Calculated properties

According to HSE, BaLaMgTaO6 (#82) has a computed least direct gap of 5.62 eV and a density of 7.34 g/cm³.
At the HSE level, Al2(CN2)3 (#12) shows a computed least direct gap of 4.20 eV.
At the GGA-PBE level, Bi2BrCl5 (#8) shows a computed least direct gap of 3.80 eV.
According to HSE, barium gallate (#82) has a computed least direct gap of 4.99 eV.